Calculated properties

We ran rev-vdW-DF2 on AsS$_{3}$F (space group Pc, No. 7) (remark: doubtful: it relaxed to a cell whose proportions differ from the given one's by over 8%) and found that its conduction-band effective mass is 0.40 m0. We ran DFT-PBEsol on ThSnSe$_{3}$ (space group P2$_{1}$/m, No. 11) and found that its hole eff. mass (directional harmonic avg.) is 1.017 m0, its Voigt–Reuss–Hill shear modulus is 27.58 GPa, its Hill-averaged Young's modulus is 69.37 GPa, its Voigt-Reuss-Hill Poisson ratio ν$_{VRH}$ is 0.258 and its polycrystalline longitudinal elastic wave velocity v$_{l}$ is 3.429 km/s. When Ta$_{2}$Cr (space group I4/mmm, No. 139) is calculated with HSE12, the elastic-constant Debye temperature T$_{D}$ is 248.2 K. When La$_{4}$FeCuCo$_{2}$Ge$_{8}$ (space group Cm, No. 8) (-4.5% biaxial strain in the (001) plane) is calculated with DFT-PBEsol, the near-Fermi-level density of states (DOS, window half-width ≈ 0.4 eV) is 0.548 states/eV per atom, the strain energy is 41.81 meV per atom and the average of the two in-plane principal stresses (tension taken as positive) is -8.371 GPa. We ran DFT-PBEsol on Sn$_{2}$SiC (space group R3m, No. 160) and found that its average volume per atom is 19 Å³ per atom. When Sc$_{4}$RuCo (space group P4/mmm, No. 123) is calculated with DFT (LDA), the total magnetic moment per atom is 0.0 μ_B/atom. We ran PET-OMAD-S (machine-learned potential) on Pb$_{3}$Zn$_{4}$Se$_{7}$ (space group Cm, No. 8) and found that its E$_{form}$ is -0.5 eV per atom. When BaNiGe$_{2}$ (space group Cmcm, No. 63) (on the lattice of CaNiGe2) is calculated with SOGGA, the calculated bandgap is 0.0 eV. When PbHgTe$_{2}$ (space group P4/mmm, No. 123) is calculated with PET-OMat-S (machine-learned potential), the E$_{form}$ is 0.0 eV per atom. We ran DFT-r2SCAN on TaNbW$_{2}$ (space group Fm$\bar{3}$m, No. 225) and found that its near-Fermi-level density of states (DOS, window half-width ≈ 0.2 eV) is 0.704 states/eV per atom and its average v$_{F}$ is 6.936 10⁵ m/s. We ran TM on Ru$_{2}$AlB$_{2}$ (space group Cmmm, No. 65) and found that its near-Fermi-level density of states (DOS, window half-width ≈ 0.2 eV) is 0.334 states/eV per atom. When Sn4CGe3 (space group P3m1) is calculated with DFT-HSE06, the calculated bandgap is 0.0 eV. When Ca$_{2}$Au$_{2}$Cu$_{3}$ (space group C2/m, No. 12) (-2.4% uniaxial strain along [001]) is calculated with SevenNet-0 (machine-learned potential), the average volume per atom is 19 Å³ per atom. When InAl$_{6}$As$_{3}$Sb$_{4}$ (space group R3m, No. 160) is calculated with DFT-r2SCAN, the conduction-band effective mass is 0.12 m0. When In$_{2}$CN$_{2}$O$_{2}$ (space group P6$_{3}$/mmc, No. 194) is calculated with MS2, the E$_{form}$ is -0.7 eV per atom. We ran DFT-r2SCAN on ScSn$_{2}$TaO$_{6}$ (space group P4/mmm, No. 123) (remark: doubtful) and found that its hole eff. mass (directional harmonic avg.) is 0.432 m0. When Fe4Mn8In3Ga (space group Pm-3m) is calculated with MACE-MPA-0 (machine-learned potential), the E$_{form}$ is 0.1 eV per atom. We ran vdW-DF-cx on Mg$_{6}$Pd$_{2}$AlGa (space group Pmm2, No. 25) (-0.5% uniaxial strain along [010]) and found that its near-Fermi-level density of states (DOS, window half-width ≈ 0.2 eV) is 0.370 states/eV per atom. When VSn$_{2}$ (space group P6$_{2}$22, No. 180) is calculated with SevenNet-l3i5 (machine-learned potential), the relative total energy (P6422 phase taken as zero) is -1.33 meV per atom. When MgHgPb$_{2}$P$_{4}$ (space group I$\bar{4}$, No. 82) (on the lattice of MgHgSn2P4) is calculated with HSEsol, the calculated minimum vertical band gap is 0.464 eV. When C$_{14}$H$_{8}$Fe$_{2}$N$_{6}$O$_{4}$S$_{4}$ (space group P$\bar{1}$, No. 2) (at 4 GPa) is calculated with SCAN, the largest single-site spin moment (m$_{max}$) is 2.656 Bohr magnetons. When fergusonite GdNbO$_{4}$ (+2% uniaxial strain along [010], other dimensions held) is calculated with DFT-HSE06, the hole eff. mass (directional harmonic avg.) is 1.560 m0 and the largest single-site spin moment (m$_{max}$) is 6.941 Bohr magnetons. When Ca$_{3}$Mg$_{2}$Ge$_{4}$ (space group C2/m, No. 12) is calculated with SevenNet-0 (machine-learned potential), the Voigt–Reuss–Hill shear modulus is 15.18 GPa, the Hill-averaged Young's modulus is 40.94 GPa, the Voigt-Reuss-Hill Poisson ratio ν$_{VRH}$ is 0.348, the polycrystalline longitudinal elastic wave velocity v$_{l}$ is 4.274 km/s, the transverse elastic wave velocity in the polycrystal is 2.061 km/s and the elastic-constant Debye temperature T$_{D}$ is 240.1 K. We ran OFR2 on MgWMn2B4 (space group Pmmm, #47) and found that its average volume per atom is 10 Å³ per atom. We ran HSE06+BSE on InTlF$_{6}$ (space group R$\bar{3}$, No. 148) (on the lattice of InRhF6) and found that its E$_{B}$ of the lowest-lying direct exciton is 1.024 eV and its n at 589 nm including e–h interaction is 1.683. We ran MACE-MPA-0 (machine-learned potential) on Pd$_{6}$Mn$_{5}$Fe (space group C2/m, No. 12) (remark: not the ground state) and found that its Voigt–Reuss–Hill shear modulus is 43.96 GPa, its Hill-averaged Young's modulus is 117.6 GPa, its Voigt-Reuss-Hill Poisson ratio ν$_{VRH}$ is 0.338, its polycrystalline longitudinal elastic wave velocity v$_{l}$ is 4.487 km/s, its transverse elastic wave velocity in the polycrystal is 2.222 km/s and its elastic-constant Debye temperature T$_{D}$ is 300.7 K. We ran PET-OMat-S (machine-learned potential) on Nb$_{9}$Ir (space group C2/m, No. 12) and found that its Voigt–Reuss–Hill shear modulus is 38.86 GPa, its Hill-averaged Young's modulus is 109.2 GPa, its Voigt-Reuss-Hill Poisson ratio ν$_{VRH}$ is 0.405, its polycrystalline longitudinal elastic wave velocity v$_{l}$ is 5.033 km/s, its transverse elastic wave velocity in the polycrystal is 2.013 km/s and its elastic-constant Debye temperature T$_{D}$ is 260.0 K. We ran PET-OMat-S (machine-learned potential) on Mn$_{2}$NiZnC (space group P4/mmm, No. 123) and found that its E$_{form}$ is -0.1 eV per atom. When Hf$_{5}$N$_{4}$ (space group R$\bar{3}$m, No. 166) is calculated with DFT-PBEsol, the average volume per atom is 13 Å³ per atom. We ran SevenNet-l3i5+D3(BJ) (machine-learned potential) on Mg$_{5}$B$_{3}$O$_{9}$F (space group Cm, No. 8) and found that its lowest optical phonon frequency at Γ (imaginary shown as negative) is -64.64 cm⁻¹. We ran SevenNet-l3i5 (machine-learned potential) on Pt2Pd8MgInGe2 (space group I4/mmm) (+1.2% biaxial strain in the (001) plane) and found that its average volume per atom is 17 Å³ per atom. We ran DFT-r2SCAN on LaInCuTeSe2 (space group Pm) and found that its mean distance d$_{avg}$ of the 4 nearest atoms from the Cu site is 2.565 angstrom.